triclinic Ge11Si18As3 (P1, #1); r2SCAN; number of electrons in occupied 4s states per Ge atom: 1.3; germanium 4s band centre (filled states only, Fermi level at zero): -10.18 eV; number of electrons in occupied 4p states per Ge atom: 2.7; germanium 4p band centre (filled states only, Fermi level at zero): -4.64 eV; number of electrons in occupied 3p states per Si atom: 2.7; silicon 3p band centre (filled states only, Fermi level at zero): -4.84 eV